clean W(110) surface, tetrakis(ethylmethylamido)hafnium adsorbed on a full inhibitor layer of bis(dimethylamino)dimethylsilane (bound by SiMe2(NMe2)2 → SiC4H12N* + C2H6N*; 1.3 per nm²), less one molecule per cell,, supercell area of 1.48 nm² / r2SCAN+rVV10 / d(N_ads–W_surf), shortest 2.27 Å / d(Hf_ads–W_surf), shortest 3.08 Å / height of the precursor's Hf relative to the undisturbed layer's topmost non-H atom -0.6 Å / net Bader charge of the adsorbed molecule -0.29 e
bare Ru(0001) versus methylated amorphous SiO2 (SiOCH model) with 2.8 Si-CH3 per nm² and 1.4 OH per nm², initial uptake of bis(ethylcyclopentadienyl)ruthenium after the inhibitor 1-hexyne (100 Pa; a full layer wherever it stays), 10 Pa precursor partial pressure / transition-state theory on r2SCAN+rVV10 (no better than guessing on published processes) (remark: this method missed its lab check on sticking probabilities; first steps on ideal surfaces, not a film's selectivity; one patch of a glass that a learned potential made; the slab may have a lower form; this approach missed its lab check on selectivity; uptake on Ru(0001) is rough; uptake on SiOCH may be too high) / log10 of the Ru(0001)/SiOCH uptake rate ratio at 250 °C -33.0 / log10 of the Ru(0001)/SiOCH uptake rate ratio at 350 °C -28.6
Q³ α-cristobalite SiO2(101) surface (4.9 SiOH nm⁻²), band of the rock of CH3 bonded to N (mixed with the C-C stretch of CH bonded to two C and Hf; the 2nd highest in wavenumber of 3 such; 3 modes per cell) at the reacting site after the step O-H* + HfCp(NMe2)3 → O-Hf(C5H5)(NMe2)2* + HNMe2, simulation cell of 1.6 nm² / rev-vdW-DF2 (remark: such values missed their lab check in r2SCAN+rVV10; the product may have lower forms) / mean harmonic wavenumber weighted by IR intensity 1127 cm^-1
cyclo[CH(O)CHCHCHCH]* + O* → cyclo[CCHCH(O)CHCH]* + OH* on Ir(211) / rev-vdW-DF2 (remark: this method missed its lab check; a much lower path may exist) / reaction barrier referenced to the separately adsorbed reactants 2.10 eV
antipolar orthorhombic (Pbca) HfO2 doped with 3.12 cat.% C, σ = 0, single SQS configuration, Hf31CO64 / LDA (remark: not checked against measurements) / relative energy with respect to the ferroelectric Pca2_1 phase -14.4 meV per formula unit
gaseous n-C3F7OCH3⁻, doublet, in loosely held pieces, anion of: heptafluoropropyl methyl ether / ωB97X-D3(BJ) / Hirshfeld partial charge on oxygen -0.41 e / Hirshfeld q_min(F) -0.20 e / most positive Hirshfeld charge on a single F atom -0.08 e / O Hirshfeld spin population 0.00 / Hirshfeld spin population ρ_spin of each F 0.00
aqueous equilibrium [PbCl2(H2O)] + Cl⁻ ⇌ [PbCl3(H2O)]⁻ / r2SCAN-D4/SMD//B3LYP-D4 with 12 explicit outer waters (remark: the same calculation in ωB97M-V/SMD missed its lab check; the method's mean absolute error on like measurements is 1.9 log units) / log10 of the association constant at 25 °C -1.8
regular network O atom close to the interface of amorphous Al2O3 on amorphous InGa3Zn2O8, 3.0 Å into the amorphous Al2O3 from interface 1, total charge +1, reaction: O-H → H on another O, sought towards the channel's middle / r2SCAN (remark: one path at one site in one model; only H's modes are counted; not checked against measurements) / change in forward barrier height due to zero-point energy, for hydrogen -0.148 eV / change in forward barrier height due to zero-point energy, deuterated -0.105 eV / zero-point contribution to the barrier of the back reaction with hydrogen -0.142 eV / zero-point energy correction to the reverse barrier for deuterium -0.101 eV / reaction ZPE change, products minus reactants, with ¹H -0.005 eV / ZPE correction to the reaction energy (D) -0.004 eV
Sc [P6_3/mmc, #194], 1/3[-12-10](10-11) slip / LDA on r2SCAN geometries (remark: not checked against measurements) / γ_usf with in-plane atomic positions held fixed and relaxation along the plane normal 537 mJ/m²
wurtzite AlN [P63mc], Mg on Al's site, charge -1, atom: N with 3 Al at 1.84 to 1.85 Å and 1 Mg at 2.02 Å, 2.0 Å from the defect / HSE06 ΔSCF on r2SCAN geometries (remark: such values missed their lab check) / binding-energy shift of the N 1s photoemission peak from its position in the defect-free material -1.20 eV
Ir(CH2CHCH2)(CH2CHCH) adsorbed on the Al/Ir termination of IrAl(110) / rev-vdW-DF2 / net charge of the adsorbed species by Bader analysis -1.04 e / adsorption-induced work function change at a coverage of one adsorbate per 1.02 nm² -1.00 eV / highest adsorbate normal-mode frequency (harmonic approximation) 3118 cm^-1
Pd5 Si1 Sn1 [P4/mmm, #123], DFT-r2SCAN optimised crystal structure / PBEsol + Boltzmann transport with a constant mean free path (remark: the same calculation in r2SCAN missed its lab check) / ordinary low-field Hall coefficient RH for B ∥ a at 295 K (negative for electrons) 3.89 ×10⁻¹⁰ m³/C / normal Hall coefficient at 295 K in a weak magnetic field parallel to c (negative for n-type conduction) 4.56 ×10⁻¹⁰ m³/C / ordinary ⟨RH⟩ (295 K, B → 0, orientation average) 4.11 ×10⁻¹⁰ m³/C
Al3Sc, B step (close-packed, with a triangular microfacet) on the (111) surface, L12 structure, unreconstructed, one layer high, from the vicinal (332) surface with terraces 13.3 Å wide, lowest-energy edge termination in PBEsol at midway chemical potentials, whose least coordinated atom is Al with 7 neighbours, with 0.33 fewer Sc atoms per period than the crystal and its terraces would have / PBEsol (remark: the same calculation in r2SCAN+rVV10 missed its lab check) / E_step per period (μ halfway between the pure-element limits) 612 meV / step formation energy β per unit length (chemical potentials halfway between the elemental limits) 106.2 meV/Å / step formation energy per period in the Al-rich limit (μ_Al of pure Al) 298 meV / step formation energy per period in the Sc-rich limit (μ_Sc of pure Sc) 925 meV
an As dangling bond (backed by two Ga) near the interface of Al2O3 on As-terminated GaAs(001), 0.7 Å into the GaAs from interface 1, the upper As-terminated (001) face of GaAs against Al2O3, total charge 0, reaction: among the atoms of As• + H2O, a step that breaks O-H and forms As-H and Al-O / HISS (remark: one path at one site in one model; the reactants have a lower arrangement; not checked against measurements) / energy change from the isolated neutral dangling bond and gaseous H2O to the initial state -0.74 eV
clean Cu(111) surface, reaction [C4H9S]* + Hf(OtBu)4 → OtBu* + [C4H9S]Hf(OtBu)3* (Hf(OtBu)4 = tetrakis(tert-butoxo)hafnium) at a full inhibitor layer of butanethiol (bound by BuSH → C4H9S* + ½ H2; 6.1 per nm²), supercell area of 1.48 nm² / optB88-vdW//r2SCAN+rVV10 (remark: not checked against measurements; a higher saddle may lie on the way; a surface atom is drawn up, over an unknown barrier; an inhibitor lifts off the surface, over an unknown barrier; an unconfirmed saddle) / ETS relative to the separated reactants 1.55 eV / surface reaction barrier starting from the adsorbed state 2.45 eV
Hf1 O4 Zr1 [Pc, #7], Hf vacancy (V_Hf), polar orthorhombic phase, Hf and Zr in alternate (001) planes, charge -1, spin 1/2, about C1 symmetry, nucleus: Hf with 7 O at 2.08 to 2.29 Å, 2.98 Å from the atom with the most spin / r2SCAN on HSE06 geometries (remark: the state is in doubt; the isotropic part lacks core polarization) / A_iso(¹⁷⁷Hf) 25.6 MHz / axial hyperfine constant b of hafnium-177 with A∥ = a + 2b 3.88 MHz
bare cubic TaN(100), distorted, surface Ta atom (bonded to 5 N, and to F of the adsorbate; 0.7 Å below the adsorbate-free surface's top heavy atom; one of 4 alike) beside reacted octafluorocyclobutane (split into C4F6 (on Ta) and 2 × F (on Ta)), coverage 0.65 per nm² / PBEsol ΔSCF on r2SCAN+rVV10 geometries (remark: its lab check passed, but had no case like this; the thin slab distorts; the surface is metastable, as it has a lower form; the slab is probably too thin, so it may be 0.4 eV off; other products may be lower) / Ta 4f7/2 chemical shift referenced to the substrate's own Ta 4f7/2 line 0.01 eV
Mg-doped rutile TiO2 with 1 Mg replacing Ti and 1 O vacancy per 8 formula units, most stable configuration found, (101)-oriented film pseudomorphic on IrO2, P1 symmetry / r2SCAN+rVV10 (remark: not checked against measurements; for one orientation of the dopants) / effective number of neighbours coordinating titanium 5.5 / largest Ti displacement magnitude u_max from ideal positions 0.39 Å / largest O displacement magnitude u_max from ideal positions 0.19 Å
amorphous HfO2 surface bearing 6.7 OH groups per nm², reaction O-H* + MoO2Cl2 → O-MoO2Cl* + HCl, in-plane cell area 1.19 nm², pressure of the gas 10 Pa / transition-state theory on HSE06-D3(BJ)//r2SCAN+rVV10 (remark: not checked against measurements; one patch of a glass that a learned potential made; with estimated vibrations) / Arrhenius activation energy of the gaseous product's desorption step, 250 °C 0.30 eV / log10 of the desorption rate constant of the gaseous product in s⁻¹ at 250 °C 12.8
(001)-oriented polar orthorhombic Hf0.5Zr0.5O2 (space group Pca2_1) between short-circuited (110)-oriented tungsten electrodes, 8 cation layers thick, ordered alloy, bcc W strained to match the film, abrupt interfaces, single domain, polarization relative to cubic fluorite, 1/2 extra N per outermost cation at the top interface, P pointing toward that interface / r2SCAN+rVV10 (remark: not checked against measurements) / polarisation perpendicular to the film for its central atomic structure at E = 0, relative to Fm-3m fluorite 58.0 μC/cm² / electric displacement D at the film center 58.6 μC/cm² / out-of-plane strain εzz in the middle of the film (vs. bulk at the same in-plane lattice constants) -0.2 % / average out-of-plane polar displacement of cations relative to anions in the bulk 0.29 Å
amorphous In-Ga-Zn oxide (In:Ga:Zn = 1:2:1), O atom (of those within 4 Å) whose 1s level changes most at interstitial H (charge -1) / LAK ΔSCF on r2SCAN geometries (remark: not checked against measurements; a learned potential made the glass; without the cell's charged background, about 0.2 eV higher per unit of positive charge; most sites include a lasting rearrangement of the glass; most sites probably have a lower form) / site-averaged O 1s CLS (15 sites, site BE minus mean O BE in the defect-free film) -0.36 eV / O 1s binding energy minus its mean over O atoms in the defect-free film, lowest of 15 sites -0.88 eV / XPS binding-energy shift of O 1s from the oxygen average in the defect-free film (highest value among 15 sites) 0.28 eV
Hf2 Ni2 Sn1 [P4_2/mnm, #136], DFT-r2SCAN optimised crystal structure / r2SCAN+SOC / average Fermi velocity 3.21 ×10⁵ m/s
process FeS(g) + e⁻ → Fe(g) + S⁺(g) + 2e⁻ / ωB97M-V//ωB97X-D3(BJ) (remark: not checked against measurements) / thermodynamic threshold (T = 0 K) 13.40 eV
gas-phase dissociative ionization e⁻ + Mo(NtBu)2(OH) → Mo(NtBu)(OH)⁺ + NtBu + 2 e⁻ / ωB97M-V//ωB97X-D3(BJ) (remark: not checked against measurements) / thermodynamic threshold (T = 0 K) 11.33 eV
SiI2* → SiI* + I* on Mo(111) / harmonic transition-state theory on RPBE//rev-vdW-DF2 (remark: the path may rise further; only an estimate, as no saddle converged; a reactant or product has no intact minimum; further bonds break past the saddle) / log₁₀ of the forward rate constant kf (s⁻¹) at 200 °C 12.1 / log₁₀ of the forward rate constant kf (s⁻¹) at 300 °C 12.2 / log₁₀ of the forward rate constant kf (s⁻¹) at 400 °C 12.2 / log10 of the reaction probability per incident gas molecule at 300 °C 0.0
baddeleyite (ZrO2), Cu atom occupying a Zr lattice site (Cu_Zr), charge -2, spin 1/2, about C1 symmetry, nucleus: O with 1 Cu at 1.94 Å and 2 Zr at 2.01 to 2.11 Å, 1.94 Å from the atom with the most spin / DD-PBE0 on HSE06 geometries / isotropic hyperfine interaction with the oxygen-17 nucleus -44.9 MHz / anisotropic ¹⁷O hyperfine coupling constant b (A∥ = a + 2b) -12.1 MHz / e²qQ/h for ¹⁷O -2.24 MHz / spin density integrated over the atom's Voronoi cell 0.070 electrons
aqueous conversion of [MoO2(C4H5O6)(OH)(H2O)] (distorted octahedral, singlet, ligand bound by 1 alcohol OH and 1 carboxyl O, protonated at alcohol O, carboxyl O and coordinated alcohol O) to [MoO2(C4H5O6)(OH)] (octahedral, singlet, ligand bound by 1 alcohol O and 2 carboxyl O, protonated at alcohol O and carboxyl O ×2), balanced by liquid water; ligand, in any protonation state: L-tartrate / ωB97M-V/SMD//B3LYP-D4 with no outer waters (remark: not checked against measurements) / ΔG°(25 °C) 13.8 kJ mol⁻¹
a-InGaZnO (In:Ga:Zn = 2:1:1), In atom (neighbours O at 2.09, 2.12, 2.21 and 2.23 Å; H at 1.74 Å; nearest metal Zn at 3.28 Å; 1.74 Å from the defect) at interstitial H (charge -1; as H on metal; nearest metals In at 1.7 Å, Zn at 2.3 Å, Ga at 3.0 Å, In at 3.4 Å and In at 3.4 Å) / r2SCAN (remark: such values missed their lab check, which had only other elements; a learned potential made the glass; usually not the lowest form at this charge) / quadrupole coupling constant C_Q of ¹¹⁵In -337 MHz / electric-field-gradient (EFG) asymmetry η 0.64
the aqueous equilibrium [Ta(C2H3O2)(OH)4(H2O)] ⇌ [Ta(C2H3O2)(OH)5]⁻ + H⁺, ligand, in any protonation state: acetate / ωB97M-V/SMD//B3LYP-D4 with no outer waters and a literature proton hydration energy (remark: this method missed its lab check; the method's mean absolute error on like measurements is 4.1 log units) / pK_a at 25 °C 4.7 / standard molar Gibbs energy of reaction at 25 °C 26.9 kJ mol⁻¹
product-side complex on the gas-phase ligand-exchange pathway from RhF6 + AlCl3 to RhClF5 + AlCl2F, 2S + 1 = 4 / PW6B95-D3(BJ)//ωB97X-D3(BJ) (remark: not checked against measurements) / H_rel (298 K, separated reactants as zero) -284.2 kJ mol⁻¹
hydrogenated amorphous silicon carbide (a-SiC:H, 42 at.% H, Si40C44H60 cell), reaction Si-CH3 + H2O → Si-OH + CH4 of one molecule with one Si-CH3 bond, at one 1.88 Å bond picked as typical, with the attacked Si bonded to 1 H and 3 C, and the leaving C to 3 H and 1 Si at angles of 109°, 111° and 115° to the bond, with the molecule beside it, before it reacts / r2SCAN+rVV10 (remark: the glass is a bond-switching model) / QTAIM charge of the attacked Si center 2.74 e / net Bader charge on the departing C -0.70 e / Bader effective charge of the O atom originating from the molecule -1.23 e / q_Bader(transferred H) 0.59 e
Si2Cl6* dissociation into SiCl2SiCl3* and Cl* on Si-terminated CoSi2(111) with 2.7 preadsorbed Co atoms per nm², A = 1.12 nm² / rev-vdW-DF2 (remark: not checked against measurements; an adsorbate has partly split) / ΔE of reaction with adsorbates at infinite separation -1.68 eV